Calculated properties

r²SCAN gives tetragonal Ni2SrGe2 (space group P4/nmm) a mean Bader basin volume (Sr) of 17.1 Å³, a mean Bader basin volume (Ni) of 15.4 Å³ and a mean Bader basin volume (Ge) of 19.2 Å³.

r²SCAN predicts that monoclinic GaLiNa2F6 (space group P2_1/c) has a mean Bader basin volume (Na) of 8.0 Å³, a mean Bader basin volume (Li) of 2.9 Å³, a mean Bader basin volume (Ga) of 6.4 Å³ and a mean Bader basin volume (F) of 13.8 Å³.

r²SCAN+rVV10 predicts that Ca5Al2Sb6 (space group Pbam) has a mean Bader basin volume (Ca) of 14.9 Å³, a mean Bader basin volume (Al) of 11.2 Å³ and a mean Bader basin volume (Sb) of 46.4 Å³.

r²SCAN gives tetragonal AlRu4Zr5 (space group P4/mmm) a mean Bader basin volume (Zr) of 13.9 Å³, a mean Bader basin volume (Ru) of 21.6 Å³ and a mean Bader basin volume (Al) of 21.1 Å³.

r²SCAN gives orthorhombic Al4RhFeY2 (space group Amm2) a mean Bader basin volume (Y) of 16.1 Å³, a mean Bader basin volume (Fe) of 26.3 Å³, a mean Bader basin volume (Rh) of 32.6 Å³ and a mean Bader basin volume (Al) of 14.5 Å³.

r²SCAN+U gives triclinic FeBaBP2O9 (space group P-1) a mean Bader basin volume (Ba) of 23.9 Å³, a mean Bader basin volume (Fe) of 7.9 Å³, a mean Bader basin volume (B) of 1.2 Å³, a mean Bader basin volume (P) of 2.8 Å³ and a mean Bader basin volume (O) of 14.7 Å³.

r²SCAN gives Ni3Au2Ga2 (space group R-3m) a mean Bader basin volume (Ni) of 11.4 Å³, a mean Bader basin volume (Au) of 19.5 Å³ and a mean Bader basin volume (Ga) of 12.1 Å³.

r²SCAN predicts that orthorhombic Zn3AuNi4 (space group Pmma) has a mean Bader basin volume (Ni) of 11.6 Å³, a mean Bader basin volume (Au) of 17.7 Å³ and a mean Bader basin volume (Zn) of 11.2 Å³.

r²SCAN predicts that hexagonal GaAuLa (space group P-6m2) has a mean Bader basin volume (La) of 22.1 Å³, a mean Bader basin volume (Au) of 28.0 Å³ and a mean Bader basin volume (Ga) of 20.8 Å³.

r²SCAN gives monoclinic La2TlIO8 (space group C2/m) a mean Bader basin volume (Tl) of 19.9 Å³, a mean Bader basin volume (La) of 18.6 Å³, a mean Bader basin volume (I) of 8.5 Å³ and a mean Bader basin volume (O) of 14.6 Å³.

r²SCAN gives LiSiON (space group Pca21) a mean Bader basin volume (Li) of 3.1 Å³, a mean Bader basin volume (Si) of 3.0 Å³, a mean Bader basin volume (O) of 17.3 Å³ and a mean Bader basin volume (N) of 15.6 Å³.

r²SCAN+rVV10 gives tetragonal SnBaSb (space group P4/nmm) a mean Bader basin volume (Ba) of 29.1 Å³, a mean Bader basin volume (Sn) of 38.3 Å³ and a mean Bader basin volume (Sb) of 47.7 Å³.

r²SCAN gives hexagonal In3Pt2Zr3 (space group P-62m) a mean Bader basin volume (Zr) of 14.7 Å³, a mean Bader basin volume (Pt) of 24.8 Å³ and a mean Bader basin volume (In) of 23.6 Å³.

r²SCAN gives tetragonal InY3O (space group I4/mmm) a mean Bader basin volume (Y) of 19.5 Å³, a mean Bader basin volume (In) of 43.8 Å³ and a mean Bader basin volume (O) of 13.7 Å³.

r²SCAN+rVV10 gives monoclinic C12H8MoN2O4Zn (space group P2_1/m) a mean Bader basin volume (N) of 12.9 Å³, a mean Bader basin volume (H) of 6.2 Å³, a mean Bader basin volume (Zn) of 10.1 Å³, a mean Bader basin volume (Mo) of 11.1 Å³, a mean Bader basin volume (C) of 9.8 Å³ and a mean Bader basin volume (O) of 17.5 Å³.

r²SCAN gives Fe3Pd4 (space group C2/m) a mean Bader basin volume (Fe) of 11.2 Å³ and a mean Bader basin volume (Pd) of 16.0 Å³.